monoclinic hafnium(IV) oxide, lithium interstitial defect next to an indium dopant on a hafnium site, charge -1, spin 1/2, about C1 symmetry, nucleus: Hf with 7 O at 2.08 to 2.24 Å, 3.23 Å from the atom with the most spin
functional: HSE06
remark: hardly checked against measurements for such a metal; this charge is never the stable one; the orbital term is left out, and may be large; the isotropic part lacks core polarization
Hf-177 isotropic HFCC: -19.0 MHz
axial part (A∥ − A_iso)/2 of the ¹⁷⁷Hf hyperfine tensor: 5.26 MHz